Calculated properties

At the r2SCAN level, Ag₃V₄Ba₃ in Pmma shows a D_calc of 5.81 g/cm3, an energy relative to competing phases of 95 meV/atom, an E_coh of 3.41 eV per atom and a total density of states (TDOS) at E_F of 0.98 per eV per atom. At the r2SCAN level, Mn₂Na₂S₃ in C2/c shows a cell volume per atom of 21.1 Å^3/atom.